Simulation summary

Crystal  System  Theory  Remark  Result
fluorinated (-111) facet of m-HfO2 carrying 18.3 F per nm²  one impact of a neutral 50 eV Ar atom, angle of incidence 75° (normal = 0°), 0.66 Å from F 1.8 Å above the top and 1.29 Å from F 1.0 Å above the top, 0 K, depth below the topmost host atom, negative for positions above it  r²SCAN molecular dynamics  one trajectory, not a mean  E_kin,proj(t = 99.2 fs) 29.74 eV
initially bare Si(100), with buckled dimers (p(2×2)), after adding 13.5 F per nm²  one impact of a neutral 25 eV Ar atom, incident along the normal, aimed at a point 0.1 Å from the highest atom, which is F, on a line that passes 0.10 Å from F 1.0 Å above the top and 1.01 Å from Si 0.2 Å below the top, slab at 0 K, depths below the host's highest atom, negative above it  r²SCAN molecular dynamics  one trajectory, not a mean  E_kin,proj(t = 97.8 fs) 0.51 eV; E_kin,proj(t = 176.2 fs) 0.36 eV; E_kin,proj(t = 251.2 fs) 0.77 eV; E_kin,proj(t = 281.2 fs) 0.87 eV; E_kin,proj(t = 341.2 fs) 0.86 eV